[r2SCAN meta-GGA] iridium gallium silicide (Ir₂Ga₂Si) in Pbcn, no. 60: theoretical density = 12.26 g/cc, energy above the convex hull of competing phases = 54 meV per atom, cohesive energy per atom = 5.46 eV per atom, density of states at the Fermi energy = 0.05 per eV per atom
[r2SCAN+rVV10] Ba5P3 in Pnma: theoretical density = 4.63 g/cc, energy above the convex hull of competing phases = 21 meV per atom, cohesive energy per atom = 3.89 eV per atom, density of states at the Fermi energy = 0.13 per eV per atom